Compound  System  Functional  Remark  Result
clean TiSi2(001) with the C54 structure  reaction Si-[C3H9Si]* + Hf(NMe2)4 → Si-Hf(NMe2)3* + [C3H9Si]NMe2* (Hf(NMe2)4 = tetrakis(dimethylamido)hafnium) at a full inhibitor layer of (dimethylamino)trimethylsilane (bound by SiMe3(NMe2) → SiC3H9* + C2H6N*; 1.3 per nm²), slab cell with a surface area of 1.57 nm²  rev-vdW-DF2//r2SCAN+rVV10  not checked against measurements; other bonds change too; the slab has a lower form  energy of the transition state with respect to the separated reactants 1.38 eV; activation energy from the adsorbed state 2.01 eV; ΔE, separated reactants → adsorbed products -0.27 eV
bare W(110)  reaction [C4H7O]* + HfCp(NMe2)3 → NMe2* + [C4H7O]Hf(C5H5)(NMe2)2* (HfCp(NMe2)3 = (cyclopentadienyl)tris(dimethylamido)hafnium) at a full inhibitor layer of butanal (bound by butanal → C4H7O* + ½ H2; 4.0 per nm²), 1.48 nm² cell  optB88-vdW//r2SCAN+rVV10  not checked against measurements; from a constrained structure, not a true saddle  energy of the transition state with respect to the separated reactants 3.81 eV; activation energy from the adsorbed state 4.65 eV
amorphous Si2N2O  reaction Si-O + HCl → Si-Cl + H-O of one molecule with one Si-O bond, at one 1.63 Å bond picked for a low transition state, with the attacked Si bonded to 3 O and 1 N, and the leaving O to 2 Si at an angle of 122° to the bond  rev-vdW-DF2 on r2SCAN+rVV10 geometries  barely checked against measurements; a learned potential made the glass; probably about 0.2 eV too low, to judge by coupled cluster on molecules; the attacked bond doesn't fully break  energy of the transition state with respect to the separated reactants (free molecule and glass) 0.82 eV; activation energy E_a from the lowest-energy pre-reaction state at the bond 0.81 eV
(0001) face of ruthenium with atomic oxygen adsorbed in one of every four hcp hollows (2×2 periodicity)  reaction Ru(EtCp)2 → C14H17Ru* + H* (by C-H scission, with the H going to the surface's O; Ru(EtCp)2 = bis(ethylcyclopentadienyl)ruthenium), slab cell with a surface area of 1.01 nm²  rev-vdW-DF2//r2SCAN+rVV10  r2SCAN+rVV10 missed its lab check on barriers; a higher saddle may lie on the way; the saddle covers only part of the step  energy of the transition state with respect to the separated reactants -0.57 eV
bare Cu(111)  reaction Ru(tmm)(CO)3 → Ru(tmm)(CO)2* + CO* (Ru(tmm)(CO)3 = tricarbonyl(trimethylenemethane)ruthenium) at a full inhibitor layer of methanesulfonic acid (bound by MeSO3H → CH3SO3* + ½ H2; 5.4 per nm²), less one molecule per cell,, 1.48 nm² cell  optB88-vdW//r2SCAN+rVV10  not checked against measurements; from a constrained structure, not a true saddle; the inhibitors move aside, over an unknown barrier; the reference layer relaxed to a lower form  energy of the transition state with respect to the separated reactants 1.53 eV; activation energy from the adsorbed state 2.28 eV; change in transition-state energy on inhibition, inhibited minus uninhibited, most favourable site on each surface 1.57 eV
non-crystalline SiO2 with 4.1 surface OH groups per square nanometer  reaction [C2H3O2]* + Ru(tmm)(CO)3 → [C2H3O2]Ru(tmm)(CO)2* + CO (Ru(tmm)(CO)3 = tricarbonyl(trimethylenemethane)ruthenium) at a full inhibitor layer of acetic acid (bound by AcOH + OH* → C2H3O2* + H2O; 3.4 per nm²), slab cell with a surface area of 1.45 nm²  r2SCAN+rVV10  not checked against measurements; an unconfirmed saddle; one patch of a glass that a learned potential made; the slab has a lower form  energy of the transition state with respect to the separated reactants 1.25 eV; activation energy from the adsorbed state 1.86 eV
amorphous Si3N4 film surface with NH2 and NH site densities of 4.3 and 4.3 nm⁻², respectively  reaction N-H* + Hf(NO3)4 → N-Hf(NO3)3* + HNO3 at a full inhibitor layer of acetic acid (bound by AcOH + NH2* → C2H3O2* + NH3; 4.3 per nm²), less one molecule per cell,, slab cell with a surface area of 1.16 nm²  r2SCAN+rVV10  not checked against measurements; its edge-sharing tetrahedra may be unusually reactive; one patch of a glass that a learned potential made; the slab has a lower form  energy of the transition state with respect to the separated reactants -0.15 eV; activation energy from the adsorbed state 1.32 eV; change in transition-state energy on inhibition, inhibited minus uninhibited, most favourable site on each surface 0.63 eV; ΔE, separated reactants → adsorbed products -0.93 eV; reaction energy between isolated reactants and isolated products -0.28 eV
non-crystalline HfO2 with 6.7 surface OH groups per square nanometer  reaction O-H* + HfCp(NMe2)3 → O-Hf(C5H5)(NMe2)2* + HNMe2 (HfCp(NMe2)3 = (cyclopentadienyl)tris(dimethylamido)hafnium) at a full inhibitor layer of benzenethiol (bound by PhSH + OH* → C6H5S* + H2O; 4.2 per nm²), less one molecule per cell,, slab cell with a surface area of 1.19 nm²  HSE06-D3(BJ)//r2SCAN+rVV10  not checked against measurements; a surface atom is drawn up, over an unknown barrier; from a constrained structure, not a true saddle; one patch of a glass that a learned potential made; the true top may be higher  energy of the transition state with respect to the separated reactants 0.02 eV; activation energy from the adsorbed state 0.98 eV; change in transition-state energy on inhibition, inhibited minus uninhibited, most favourable site on each surface 1.77 eV